We ran r2SCAN meta-GGA on the (100) surface of CaCu9Cd2 (P4/mbm) (12.4 Å film) and found that its work function is 4.39 eV.

When CrTaB4 (P6/mmm, hexagonal) is calculated with r2SCAN meta-GGA, the theoretical band gap is 0.00 eV.

When a substitutional lead impurity at the gallium site (9-fold site) in Ga4Pt6Sr (P-6m2, hexagonal) (substitution level 1/12) is calculated with PET-OMat-S (machine-learned potential), the substitution energy is 2.33 eV.

We ran r2SCAN meta-GGA on BiZr8 (I4/mmm, tetragonal) and found that its formation energy is -0.12 eV/atom.

We ran DFT (PBEsol) on BiNiTe (Pmn21, orthorhombic) (remark: without LO-TO splitting) and found that its highest zone-center phonon frequency is 210 cm-1.

When a substitutional arsenic impurity at the sulfur site (site 3 of 3) in ordered Mg0.5Cd0.5S0.5Se0.5 (P3m1, trigonal) (substitution level 1/9) is calculated with DFT-LDA, the net spin moment of the cell is 1 μB and the largest spin moment on one atom is 0.243 μB.

When a 2D sheet of MoW2S4Te2 (Cm, monoclinic) (2-layer stack) is calculated with DFT-LDA, the theoretical smallest direct gap is 0.704 eV.

We ran HISS+SOC on the (110) surface of Bi2OSF2 (Pmc21, orthorhombic) (3.4 Å thick) (remark: doubtful: it includes the strain energy of another functional's geometry) and found that its surface energy is 0.25 J/m2.

We ran DFT (PBEsol) on P substituting for O (3-fold site) in cotunnite HfO2 (Pnma) (1 in 16) and found that its theoretical gap between filled and empty levels is 0.406 eV.

We ran DFT (PBEsol) on SnGe2Si2C (Cm, monoclinic) and found that its volume is 18.9 Å³/atom.

We ran r2SCAN meta-GGA on Ag3Cu2Ni6Ir (Immm, orthorhombic) (remark: doubtful) and found that its energy of mixing from IrNi6Cu5 and IrNi6Ag5 in the Immm structure is 49.99 meV/atom.

When the (10-10) surface of GaMg2 (P-62m, hexagonal) (20.1 Å thick) is calculated with HSE06 hybrid DFT, the density of states within about 0.2 eV of the Fermi level is 0.259 states/eV per atom.

We ran r2SCAN meta-GGA on the (100) surface of NbAgRb2S4 (Fddd, orthorhombic) (4.4 Å thick) and found that its surface energy is 1.02 J/m2.

We ran HSE06 hybrid DFT on a substitutional gallium impurity at the germanium site (site 7 of 9) in ordered Sn0.25Ge0.5625Si0.1875 (P1, triclinic) (substitution level 1/18) and found that its theoretical gap between filled and empty levels is 0.000 eV.

We ran BLYP on ordered Hf0.5Zr0.5Cr2 (F-43m, cubic) and found that its density of states within about 0.4 eV of the Fermi level is 0.901 states/eV per atom.

When Al5GaP3Sb3 (Pmm2, orthorhombic) is calculated with DFT (PBEsol), the shear modulus (Hill average) is 36.19 GPa, the Young's modulus (Hill average) is 91.82 GPa, the Poisson's ratio (Hill average) is 0.269, the Vickers hardness (empirical estimate) is 5.465 GPa, the longitudinal speed of sound in a polycrystal is 5.513 km/s and the transverse speed of sound in a polycrystal is 3.101 km/s.

We ran r2SCAN meta-GGA on the (110) surface of GaFe5V4 (P4/mmm, tetragonal) (8.0 Å thick) (remark: doubtful) and found that its mean distance to the nearest neighbour is 2.463 Å, its distance between the film's outermost nuclei is 7.227 Å and its shortest distance between two atoms is 2.348 Å.

When a neutral molybdenum vacancy in Ru9MoNb2 (P4/mmm, tetragonal) (48-atom simulation cell) is calculated with BEEF-vdW, the density of states within about 0.4 eV of the Fermi level is 1.140 states/eV per atom.

When Nb12AlSi5C6 (P-62m) is calculated with r2SCAN meta-GGA, the density is 6.696 g/cm³, the mean distance to the nearest neighbour is 2.311 Å, the lattice constant a is 5.545 Å, the lattice constant c is 12.62 Å, the mean distance from Al to its 12 nearest neighbours is 2.976 Å and the mean distance from Si to its 12 nearest neighbours is 2.938 Å.

We ran DFT-LDA on a substitutional platinum impurity at the ruthenium site in CoRuVSi3 (R3m, rhombohedral) (substitution level 1/4) (remark: doubtful: it includes the strain energy of another functional's geometry) and found that its substitution energy is -0.78 eV.

When the (11-20) surface of MnNaRb2H6 (P-3m1, trigonal) (11.9 Å thick) is calculated with DFT (PBEsol), the work function is 2.05 eV.

When ordered Sn0.75Si0.25O2 (P-4m2, tetragonal) is calculated with revPBE0 (remark: doubtful: it includes the strain energy of another functional's geometry), the energy of mixing from SiO2 and SnO2 in the Fd-3m structure is 25.36 meV/atom.

When the (010) surface of SnAu3Mg2Sr3 (Amm2, orthorhombic) (20.2 Å thick) is calculated with N12 (remark: doubtful: it includes the strain energy of another functional's geometry), the surface energy is 0.82 J/m2.

We ran r2SCAN meta-GGA on a neutral Ba vacancy in Ba2ZrFeO6 (I4/mmm) (30-atom cell, from the pure elements) (remark: doubtful) and found that its formation energy is 8.42 eV.

When a neutral cobalt vacancy in CoLaC (P42/mmc, tetragonal) (24-atom cell, chemical potentials of the pure elements) is calculated with HSE06 hybrid DFT (remark: doubtful: it includes the strain energy of another functional's geometry), the formation energy is 1.37 eV.

When a substitutional cadmium impurity at the gallium site in GaCuGe (F-43m, cubic) (substitution level 1/8) is calculated with SG4, the density of states within about 0.4 eV of the Fermi level is 0.346 states/eV per atom.

We ran DFT-LDA on a neutral tin vacancy (3-fold site) in Sn2CdPbS4 (Pm, monoclinic) (32-atom cell, chemical potentials of the pure elements) (remark: doubtful: it includes the strain energy of another functional's geometry) and found that its formation energy is 1.34 eV.

We ran r2SCAN meta-GGA on Ga substituting for Co in C15 NbCo2 (Fd-3m) (1 in 16) and found that its density of states within about 0.4 eV of the Fermi level is 1.362 states/eV per atom.

We ran PBEsol+SOC on Ni2PtRh (P4mm, tetragonal) and found that its density of states within about 0.2 eV of the Fermi level is 1.802 states/eV per atom, its largest spin moment on one atom is 0.482 μB and its largest orbital moment on one atom, in size is 0.042 μB.

We ran r2SCAN+SOC on a neutral N interstitial in Ir (C2/m) (27-atom cell) and found that its density of states within about 0.4 eV of the Fermi level is 0.970 states/eV per atom.

We ran DFT (PBEsol) on V substituting for Cr in Ti2CrCN2 (I4mm) (11.1% V) (remark: not the ground state; doubtful) and found that its density of states within about 0.4 eV of the Fermi level is 0.374 states/eV per atom, its spin polarisation near the Fermi level is 4.08 %, its net spin moment of the cell is 16.6 μB and its largest spin moment on one atom is 1.985 μB.

We ran rev-vdW-DF2 on a substitutional calcium impurity at the strontium site in ZnPdMgSr (R3m, rhombohedral) (substitution level 1/13) and found that its density of states within about 0.4 eV of the Fermi level is 0.491 states/eV per atom.